formula; symmetry; theory; result; experiment
alpha-Li2O; -; B3LYP; theoretical minimum direct band gap 7.70 eV; -
Sr2Nb2O7; Cmc21, orthorhombic; HSE; theoretical band-gap energy 4.2 eV; band gap 3.9 eV (layered perovskite)